Calculated properties

AuInTe<sub>2</sub>, neutral Au vacancy defect in a sheet, 32-atom cell, from the pure elements by HSE → formation energy E<sub>f</sub> 1.06 eV
Rh<sub>2</sub>ZnSn<sub>4</sub> [R-3m], neutral native Sn interstitial, 28-atom cell, from the pure elements by r²SCAN → formation energy E<sub>f</sub> 0.94 eV
Mg<sub>5</sub>Sc<sub>3</sub> [Cmmm], neutral Mg vacancy defect (site 3 of 3), 32-atom cell, Mg-rich by LDA (remark: doubtful: it includes the strain energy of another functional's geometry) → formation energy E<sub>f</sub> 1.68 eV
Y<sub>2</sub>IrNiB<sub>2</sub>N<sub>2</sub> [P-4m2], neutral Ir vacancy defect, 32-atom cell, from the pure elements by LDA (remark: doubtful: it includes the strain energy of another functional's geometry) → formation energy E<sub>f</sub> 3.84 eV
Mg<sub>3</sub>Y<sub>3</sub>AuAgCu [P3], neutral Ag antisite on the Mg site, 27-atom cell, from the pure elements by GGA-PBEsol → formation energy E<sub>f</sub> -0.08 eV
LaBrI2 [P21/m], neutral La vacancy, 32-atom cell, from the pure elements by r²SCAN → formation energy E<sub>f</sub> 9.73 eV
EuAg<sub>4</sub>In<sub>8</sub> [C2/m], neutral In vacancy defect (site 3 of 4), 26-atom cell, from the pure elements by PET-OMat-S (machine-learned potential) → formation energy E<sub>f</sub> 0.06 eV
NbMo<sub>2</sub>Se<sub>4</sub>Te<sub>2</sub>, neutral Mo vacancy defect (next to 6 Se) in a sheet, 27-atom cell, from the pure elements by HSE (remark: doubtful: it includes the strain energy of another functional's geometry) → formation energy E<sub>f</sub> 5.23 eV
BeInAlSe<sub>4</sub> [I-4], neutral Al antisite on the In site, 56-atom cell, from the pure elements by TM (remark: doubtful: it includes the strain energy of another functional's geometry) → formation energy E<sub>f</sub> -0.57 eV
HfTi<sub>3</sub>Zn<sub>8</sub> [P3m1], neutral Zn vacancy defect (site 3 of 4), 36-atom cell, from the pure elements by PET-OMat-S (machine-learned potential) → formation energy E<sub>f</sub> 1.32 eV
Y2AgCu4Ga3 [P-4m2], neutral Ga-on-Y antisite, 30-atom cell, from the pure elements by PET-OMat-S (machine-learned potential) → formation energy E<sub>f</sub> 2.75 eV
LaHfGe3 [P63/mmc], neutral La vacancy, 30-atom cell, from the pure elements by PET-MAD-S 1.6 (machine-learned potential) → formation energy E<sub>f</sub> 4.80 eV
Co<sub>3</sub>Al<sub>3</sub>Si [R-3m], neutral native Si interstitial, 28-atom cell, from the pure elements by HSE (remark: doubtful: it includes the strain energy of another functional's geometry) → formation energy E<sub>f</sub> -0.55 eV
K<sub>2</sub>CaSnO<sub>4</sub> [P2/m], neutral K vacancy defect (site 2 of 2), 32-atom cell, from the pure elements by GGA-PBEsol → formation energy E<sub>f</sub> 3.42 eV
CoNi<sub>2</sub> [Immm], neutral Co vacancy defect, 27-atom cell, Ni-rich by r²SCAN → formation energy E<sub>f</sub> 1.91 eV
W<sub>3</sub>MoS<sub>3</sub>Te<sub>5</sub> [P1], neutral S vacancy defect (site 1 of 3), 24-atom cell, from the pure elements by LDA (remark: doubtful: it includes the strain energy of another functional's geometry) → formation energy E<sub>f</sub> 3.89 eV
Pt<sub>4</sub>InP [P4/mmm], neutral P antisite on the In site, 24-atom cell, from the pure elements by r²SCAN → formation energy E<sub>f</sub> 1.43 eV
Hf<sub>2</sub>Se<sub>3</sub>Te [P3m1], neutral Se vacancy defect (site 4 of 6), 36-atom cell, from the pure elements by HSE06+D3(BJ) (remark: doubtful: it includes the strain energy of another functional's geometry) → formation energy E<sub>f</sub> 4.64 eV
Cd<sub>8</sub>S<sub>7</sub>Se [P3m1], neutral Se antisite on the S site (site 1 of 7), 48-atom cell, from the pure elements by PBEsol+D3(BJ) (remark: doubtful: it includes the strain energy of another functional's geometry) → formation energy E<sub>f</sub> 0.50 eV
CaMg<sub>5</sub>Se<sub>6</sub> [C2/m], neutral Mg vacancy defect (site 1 of 3), 36-atom cell, from the pure elements by r²SCAN+SOC (remark: doubtful: it includes the strain energy of another functional's geometry) → formation energy E<sub>f</sub> 4.92 eV
K4Ta3NbO12 [Im-3m], neutral O interstitial, 40-atom cell, from the pure elements by r²SCAN → formation energy E<sub>f</sub> 1.97 eV
MgRh<sub>2</sub>In [P4/mmm], neutral In antisite on the Rh site, 32-atom cell, from the pure elements by HSE (remark: doubtful: it includes the strain energy of another functional's geometry) → formation energy E<sub>f</sub> 1.37 eV
In<sub>2</sub>Ga<sub>4</sub>N<sub>5</sub>As [P3], neutral In vacancy defect (4-fold site), 36-atom cell, from the pure elements by r²SCAN+rVV10 → formation energy E<sub>f</sub> 6.42 eV
Zn<sub>7</sub>S<sub>3</sub>Te<sub>4</sub> [Imm2], neutral S vacancy defect (site 1 of 2), 28-atom cell, from the pure elements by WC (remark: doubtful: it includes the strain energy of another functional's geometry) → formation energy E<sub>f</sub> 3.69 eV